Computed values

Bi3O4F in C2
functional: r2SCAN shifted to the HSE06 gap
long-wavelength limit of the optical refractive index n∞: 2.17
electronic dielectric constant: 4.71
index of refraction n for 589 nm light: 2.25
zero-frequency electronic birefringence Δn(0): 0.073
birefringence at 589 nm: 0.085
reciprocal dispersive power: 19

TiRhIr in P63/mmc
functional: r²SCAN
DOS at the Fermi level: 0.49 per eV per atom

ordered Mg2IrGe0.5Si0.5 in P-6m2
functional: r²SCAN
real dielectric function ε1(633 nm): 2.2
imaginary part of the relative permittivity at 633 nm: 13

C14H11N2NdO11 in P-1
functional: HSE
remark: 4f levels left out
calculated direct gap Eg^dir: 3.83 eV